Crystal	Space group	Case	Functional	Remark	Result	observed
Mg$_4$Pt$_2$GaGe	P$\bar{6}$m2, No. 187	-	r²SCAN	-	heat of formation -0.67 eV per atom	-
Ba$_2$Zn$_2$Sb$_2$O (11$\bar{2}$1)	P6$_3$/mmc, No. 194	-	r²SCAN	-	surface energy 0.67 J m⁻²	-
BaCu$_2$Ge	Pmmn, No. 59	-	GGA-PBEsol	-	phonon-limited resistivity along the most conductive direction at 300 K 20.01 micro-ohm cm; resistivity anisotropy ρ$_{max}$/ρ$_{min}$ 4.47; Ziman resistivity ρ$_e$-ph at T = 77 K 6.67 micro-ohm cm; phonon-limited temperature coefficient of resistivity α (300 K) 0.347 % per K; electron mean free time in the Drude model at 300 K 15.6 fs; PBEsol plasma energy 3.06 eV	-
magnesium aluminum oxide spinel	-	temperature: 300	Boltzmann equation in r2SCAN	-	orientation-averaged phonon thermal conductivity at 300 K from r²SCAN Boltzmann transport calculations 35.79 W/m·K; lowest principal lattice thermal conductivity at 300 K from the phonon Boltzmann equation with r2SCAN force constants 35.79 W/m·K; max/min LTC anisotropy at 300 K (DFT-r2SCAN + BTE) 1.00; mean fractional phonon linewidth ⟨Γ/ω⟩ at T = 300 K from r²SCAN 0.8 %; wave-like tunneling fraction of the lattice thermal conductivity at 300 K from the Boltzmann transport equation with r2SCAN 3.38 %	thermal conductivity = 15 W/(m K) (ceramic)
Mg$_3$Nb$_6$O$_{11}$	P$\bar{3}$m1, No. 164	-	HSE	-	calculated smallest valence-to-conduction band separation at the same k-point 1.69 eV	-
PtSbTe	P213	-	r²SCAN	-	heat of formation -0.43 eV per atom	-
CeO	Fm-3m	-	r²SCAN	-	mass density 8.24 g/cm3; energy above the lowest-energy combination of other phases -34 meV per atom; cohesive energy 6.49 eV per atom; density of states at the Fermi energy 0.67 per eV per atom	density = 7.9 g/cm³
CuPt-ordered GaAs$_{0.5}$P$_{0.5}$	-	-	Boltzmann equation in r2SCAN	-	wave-like tunneling fraction of the lattice thermal conductivity at 300 K from the Boltzmann transport equation with r2SCAN 0.00 %; max/min LTC anisotropy at 300 K (DFT-r2SCAN + BTE) 1.10; lowest principal lattice thermal conductivity at 300 K from the phonon Boltzmann equation with r2SCAN force constants 39.32 W/m·K; mean phonon Γ/ω at 300 K (r2SCAN BTE) 0.60 %; mean phonon thermal conductivity at 300 K calculated with the r2SCAN functional 42.1 W/m·K	GaAs0.5P0.5 (alloy, F-43m): thermal conductivity = 0.14 W/(cm K) (polycrystal, 273 K, Te-, Se- or Si-doped, n = 2-4e18 cm-3)
Hf$_3$SiN$_2$	P6$_3$/mmc, No. 194	-	r²SCAN	-	shear modulus 122 GPa; elastic modulus (E) 308 GPa	-
Au$_8$GeS$_6$ (001)	Pna2$_1$, No. 33	-	r²SCAN	-	surface energy 0.32 J m⁻²	-
Sc2Te3	R-3m	-	HSE	-	heat of formation -1.39 eV per atom	-
TlGdSe$_2$	R$\bar{3}$m, No. 166	-	r²SCAN	-	compression modulus 42 GPa	-
CaMgZnP2	P3m1	-	r2SCAN+rVV10	-	mass density 3.18 g/cm3; energy above the lowest-energy combination of other phases 3 meV per atom; cohesive energy 3.55 eV per atom	-
Hf$_2$ZnAl$_3$	R$\bar{3}$m, No. 166	-	r2SCAN, with independent particles	-	thin-film extinction coefficient (k) at λ = 193 nm 2.61; 193 nm refractive index (RI) of the film 1.38; absorber thickness for OD = 3 at λ = 193 nm 42 nm	-
Mn$_2$FeCr$_3$O$_8$	R$\bar{3}$m, No. 166	-	r2SCAN+U	-	maximum local moment m$_{max}$ 4.00 Bohr magnetons; volume magnetization μ$_{0M}$ 0.00 T; energetic preference for ferromagnetism over the lowest-lying alternative ordering -66 meV per magnetic atom	MnFe0.5Cr1.5O4 (alloy, spinel, Fd-3m): saturation moment per atom = 0.111 μB
P2Se5	P21/c	(001) surface	r2SCAN+rVV10	-	surface energy 0.17 J m⁻²	-
SmAlH$_6$	R$\bar{3}$m, No. 166	-	DD-RSH-CAM	4f levels left out	calculated band gap 3.51 eV	-
Tl$_2$CuAsO$_4$	P2$_1$, No. 4	-	the Bethe-Salpeter equation for an X-ray absorption spectrum (on r2SCAN's bands)	at one of O's 4 sites	σ$_{abs}$ at the first O K-edge XAS peak (BSE) 1.87 Mb	-
WPt$_{12}$	Im$\bar{3}$, No. 204	-	r²SCAN	-	heat of formation -0.07 eV per atom	-
LiGaTeS	I2$_1$2$_1$2$_1$, No. 24	-	r2SCAN+rVV10	-	compression modulus 39 GPa	-
K2Zn3SiAs4	Ibam	-	r²SCAN	-	compression modulus 33 GPa	-
sodium tantalum oxide	C2/m, No. 12	-	r2SCAN+U	-	compression modulus 87 GPa	-
γ′-gallium(II) selenide	R$\bar{3}$m, No. 166	-	HSE06+D3	-	heat of formation -0.67 eV per atom	GaSe (phase not stated): formation enthalpy = -35 kcal/mol (298 K, combustion calorimetry)
Rh2O3(II)-type aluminum oxide	-	-	r2SCAN+rVV10	-	compression modulus 260 GPa	Al2O3 (phase not stated): bulk modulus = 250 GPa